Calculations on a neutral indium vacancy defect in CsIn$_{2}$GaSb$_{2}$Te$_{2}$ in I$\bar{4}$m2 (μ_In at the In-rich limit) with r2SCAN+rVV10 yield a formation energy of 2.64 eV.
Calculations on a neutral oxygen vacancy defect in cubic pyrochlore Y$_{2}$Ge$_{2}$O$_{7}$ (μ_O at the O-rich limit) with DFT (PBEsol) yield a formation energy of 4.99 eV.